DFT results

CaCu3Pt4O12 in Im-3 by r²SCAN → Curie Weiss temperature -37 K
Ni2TaAl in Fm-3m by r²SCAN → calculated band gap 0.00 eV; vs lab value: band gap = 0 eV (Heusler, a metal, no gap)